Simulation summary

With DFT (r2SCAN), we obtain for LaPtGaSi in Cmcm a width of the photon-energy range with hyperbolic dispersion of 0.00 eV and a mean imaginary dielectric constant ε₂ due to interband transitions at wavelengths of 800 to 2500 nm of 22.
Calculations on K$_2$UZrO$_6$ in Fm$\bar{3}$m with DFT (r2SCAN) yield an enthalpy of formation of -3.1 eV per atom.
Calculations on NbCo$_2$Pt in P4/mmm with DFT (r2SCAN) yield a size of the spin moment per niobium atom with spin-orbit interaction included of 0.33 Bohr magnetons, a size of the spin moment per cobalt atom with spin-orbit interaction included of 0.82 Bohr magnetons and a total spin mag. moment incl. SO coupling of 0.96 μB per formula unit.
With DFT (r2SCAN), we obtain for Ti$_6$GaSb in Amm2 a total magnetic moment per atom of 0.0 μ_B/atom.